First-principles data

We ran r2SCAN ΔSCF on an In atom (neighbours O at 2.08, 2.11, 2.13, 2.16 and 2.18 Å; nearest metal Zn at 3.06 Å) in melt-quenched amorphous InGaZnO$_{4}$ (quench rate 270 K/ps) (quenched sample no. 4, free of defects) (remark: not checked against measurements; a learned potential made the glass) and found that its In 3d core-level shift (CLS) from the mean In binding energy in the pristine film is 0.18 eV.